Simulation summary

amorphous oxide of In and Zn in the atomic ratio 2:1, In atom (bonded to 5 O; to 6 O without the defect; 3.78 Å from the defect) at an O vacancy (charge +2; the missing O was bonded to 3 In; nearest metals In at 2.0 Å, In at 2.0 Å, In at 2.2 Å, In at 3.4 Å and In at 3.4 Å) by r²SCAN (remark: such values missed their lab check, which had only other elements; a learned potential made the glass) => C_Q (e²qQ/h) of ¹¹⁵In 279 MHz, asymmetry parameter of the nuclear quadrupole interaction 0.65
amorphous oxide of In and Zn in the atomic ratio 5:1, In atom (bonded to 5 O; 3.79 Å from the defect) at an O vacancy (charge 0; the missing O was bonded to 3 In; nearest metals In at 1.7 Å, In at 1.8 Å, In at 2.1 Å, In at 3.5 Å and In at 3.8 Å) by HSE06 on r2SCAN geometries (remark: such values missed their lab check, which had only other elements; a learned potential made the glass; it may ionize in a larger cell) => C_Q (e²qQ/h) of ¹¹⁵In 250 MHz
amorphous oxide of In and Zn in the atomic ratio 1:1, In atom (bonded to 6 O; 3.92 Å from the defect) at interstitial H (charge -1; as H on metal; nearest metals In at 1.9 Å, In at 2.0 Å, In at 2.6 Å, In at 3.2 Å and In at 3.5 Å) by LAK on r2SCAN geometries (remark: such values missed their lab check, which had only other elements; a learned potential made the glass; usually not the lowest form at this charge; the sign means little, as η is near 1) => C_Q (e²qQ/h) of ¹¹⁵In -80 MHz
amorphous oxide of In and Ga in the atomic ratio 3:1, In atom (bonded to 6 O; 3.63 Å from the defect) at an O vacancy (charge 0; the missing O was bonded to 2 In and 2 Ga; nearest metals Ga at 1.5 Å, Ga at 1.7 Å, In at 2.5 Å, In at 2.7 Å and In at 3.6 Å) by HSE06 on r2SCAN geometries (remark: such values missed their lab check, which had only other elements; a learned potential made the glass; the sign means little, as η is near 1) => C_Q (e²qQ/h) of ¹¹⁵In 130 MHz